Computed values

[HISS] Si-centred dangling bond with O₂Si back-bonds near the interface of SiO2 grown on Si(110), 1.4 Å into the amorphous SiO2 from interface 1, total charge 0, reaction: Si-F + H2O → Si-OH + HF (remark: one path at one site in one model; not checked against measurements): E_rel of the initial state (ref. charge-neutral passivated site alone and free H2O) = -0.29 eV
[RPBE//rev-vdW-DF2] elementary step Co(acac)3* + O* → Co(acac)2* + CH3C(O)2CHC(CH3)O* (acac = acetylacetonate) on Co(0001), acac: acetylacetonate (remark: the barrier may be far too high, as the path may not begin at the reactant's lowest pose; DFT didn't follow the whole path): reaction barrier referenced to the separately adsorbed reactants = 1.24 eV
[r2SCAN+rVV10] hydroxyl-terminated alpha-Al2O3(0001) with 5.1 terminal and 5.1 bridging OH groups per square nanometer, O atom (bonded to H and C; accepting an H bond from O, donating an H bond to O) of intact adsorbed acetic acid, adsorbed at an areal density of 0.73/nm² (remark: a bond of the surface opens): oxygen–hydrogen bond length = 1.07 Å, oxygen–carbon bond length = 1.29 Å, H···acceptor distance of the hydrogen bond accepted from O = 2.26 Å, r(H···O) as hydrogen-bond donor = 1.45 Å, z − z(top heavy atom of the adsorbate-free surface) = 1.1 Å
[PBEsol on HSE06 geometries] beta-Ga2O3, sulfur incorporated on the oxygen sublattice, charge +1, spin 1/2, on the O site with 3 Ga at a mean 1.91 Å, about C1 symmetry, nucleus: Ga with 3 O at 1.80 to 1.83 Å and 1 S at 2.22 Å, 2.22 Å from the atom with the most spin (remark: this charge is never the stable one): e²qQ/h for ⁶⁹Ga = 27.3 MHz, spin-up minus spin-down electron count in the atom's Voronoi cell = 0.001 electrons